{"compound": "SbVSe4", "space_group": "P-6m2", "method": "DFT (LDA)", "magnetization M [μB/atom]": 0.1}
{"compound": "KNiZr2F11", "space_group": "P-1, No. 2", "method": "PBE+U", "magnetization M [μB/atom]": 0.1}
{"compound": "Y3Cr7B2", "space_group": "P63/mmc", "method": "DFT-PBE", "magnetization M [μB/atom]": 0.0}
{"compound": "vanadium diselenide", "system": "sheet", "method": "DFT-PBEsol", "magnetization M [μB/atom]": 0.1}
{"compound": "ordered Zr0.25Ti0.75WSi2", "space_group": "Pm, No. 6", "system": "+1.5% uniaxial strain along [100], other dimensions held", "method": "DFT-PBE", "magnetization M [μB/atom]": 0.0}
{"compound": "MnS2", "space_group": "Pa-3", "system": "-2.25% uniaxial strain along [111]", "method": "LAK", "magnetization M [μB/atom]": 0.3}
{"compound": "L21 Ni2MnGa", "method": "DFT-r2SCAN", "magnetization M [μB/atom]": 1.2, "experiment": "saturation moment per atom = 1 μB (bulk samples)"}
{"compound": "Fe2SSe", "space_group": "P21/m", "system": "-1% uniaxial strain along [100]", "method": "DFT-PBE", "magnetization M [μB/atom]": 0.0}
{"compound": "CsNdNi4As4", "space_group": "C2/m, No. 12", "method": "DFT-PBEsol", "magnetization M [μB/atom]": 0.4}
{"compound": "Mg3CuO4", "space_group": "P2/m, No. 10", "method": "DFT (LDA)", "magnetization M [μB/atom]": 0.0}
{"compound": "CrBN2", "space_group": "P-6m2", "method": "WC", "magnetization M [μB/atom]": 0.3}
{"compound": "NaLa2FeO6", "space_group": "R-3", "system": "+2% biaxial strain in the (11-20) plane", "method": "DFT-PBEsol", "magnetization M [μB/atom]": 0.3}
{"compound": "Ca2TiVO6", "space_group": "P4/mmm, No. 123", "method": "DFT-PBEsol", "remark": "doubtful", "magnetization M [μB/atom]": 0.1}
{"compound": "Co3Bi4O6F6", "space_group": "P1", "method": "DFT-r2SCAN", "magnetization M [μB/atom]": 0.2}
{"compound": "MnSnTa2O8", "space_group": "C2/m, No. 12", "system": "spins alternating (110) planes", "method": "LDA+U", "magnetization M [μB/atom]": 0.0}
{"compound": "Fe5CoPtCu", "space_group": "P4/mmm, No. 123", "method": "DFT-PBEsol", "magnetization M [μB/atom]": 1.9}